r2SCAN+rVV10 with HSE06 band edges gives a Ta vacancy in In2Ta3Cl9 [C2/m, No. 12] (8j site at (0.13, 0.4, 0.14)) (remark: further charges may be stable) an emission FWHM at 300 K for electron capture in charge state -1 of 0.34 eV.

r2SCAN with HSE06 band edges predicts that substitutional Co on the Cu site in La3CuO2S3 [Pnma, No. 62] (remark: further charges may be stable) has an emission FWHM at 300 K for hole capture in charge state 0 of 0.34 eV.

r2SCAN+rVV10 with HSE06 band edges gives substitutional Ru on the W site in 2H-tungsten diselenide an emission FWHM at 300 K for electron capture in charge state +1 of 0.21 eV.

r2SCAN with HSE06 band edges predicts that substitutional N on the S site in CaY2S4 [Pnma, No. 62] (4c lattice site at (0.47, 0.25, 0.12) in reduced coordinates) has an emission FWHM at 300 K for electron capture in charge state 0 of 0.51 eV.

r2SCAN with HSE06 band edges gives substitutional O on the N site in LiSi2N3 [Cmc21, No. 36] (Wyckoff site 4a, x = 0, y = 0.23, z = 0.57) an emission FWHM at 300 K for hole capture in charge state -1 of 0.90 eV.

r2SCAN with HSE06 band edges predicts that substitutional Si on the Sb site in ScTiSbO6 [P-31c, No. 163] has an emission FWHM at 300 K for electron capture in charge state 0 of 0.71 eV.

r2SCAN with HSE06 band edges predicts that substitutional N on the O site in ordered Hf0.75Zr0.25O2 [P1, No. 1] (Wyckoff site 1a, x = 0.81, y = 0.75, z = 0.74) has an emission FWHM at 300 K for electron capture in charge state 0 of 0.70 eV.

r2SCAN with HSE06 band edges gives substitutional Nb on the Hf site in orthorhombic-I hafnia an emission FWHM at 300 K for hole capture in charge state 0 of 0.63 eV.